Formula & Symmetry & Method & States at the Fermi level [per eV per atom] \\
\hline
Au3Sn2Bi2 & C2/m, #12 & r2SCAN+rVV10 & 0.35 \\
LaPt3Ga4 & P4/mmm & r²SCAN & 0.48 \\
PdGa8 & I4/mmm, #139 & r²SCAN & 0.42 \\
Hf3ZnN & Cmcm, #63 & r²SCAN & 0.61 \\
Fe3Ga & Pm-3n & r²SCAN & 0.54 \\
Hf4Pd15In & P4/mmm, #123 & r²SCAN & 0.094 \\
Y3As2S & Immm, #71 & r²SCAN & 0.25 \\
CsCl-type MgRh & Pm-3m & r²SCAN & 0.45 \\
TiV2Ni & P4mm & r²SCAN & 1.05 \\
AgPd3O6 & Cmmm, #65 & r²SCAN & 0.20 \\
V2Ru3Ga & P4/mmm, #123 & r²SCAN & 0.65 \\
BaSrCuGeSi2 & Fmmm, #69 & r²SCAN & 0.15 \\
CuZnSe2 & Pmn21 & r²SCAN & 0.63 \\
Pa2AgAl3 & P63/mmc, #194 & r²SCAN & 0.80 \\
Ba2PdGa2 & C2/m, #12 & r²SCAN & 0.69 \\
Cs2In2Cl5 & Imma, #74 & r2SCAN+rVV10 & 0.095 \\
Ti6IrP2 & P-62m, #189 & r²SCAN & 0.74 \\
Sc4GaC2Bi & P-6m2, #187 & r²SCAN & 0.25 \\
B2 YbTl & - & r²SCAN & 0.71 \\
Y6C2TeS3 & C2/m & r²SCAN & 0.30 \\
Ni3Cu4Zn2 & C2/m & r²SCAN & 0.51 \\
Cu2ZnMnS4 & I-42m, #121 & r²SCAN & 0.34 \\
BaNi2Sb2 & C2/m & r²SCAN & 0.65 \\
Sr2MgAg3Sb4 & P-4m2, #115 & r2SCAN+rVV10 & 0.11 \\
MgNiSn3 & C2/m, #12 & r²SCAN & 0.37 \\
K3NpSn2S6 & C2/m, #12 & r2SCAN+rVV10 & 0.28 \\
Ni5P2 & Ibam, #72 & r²SCAN & 0.52 \\
Sr2MgPt3As4 & P-4m2, #115 & r²SCAN & 0.24 \\
La4RuIr2 & C2/m, #12 & r²SCAN & 0.52 \\
Mg4InSn5 & P4/mmm & r²SCAN & 0.44 \\
Sc10Ga3Sb3 & P-62m, #189 & r²SCAN & 0.56 \\
La2NiIn10 & I4/mmm, #139 & r²SCAN & 0.26 \\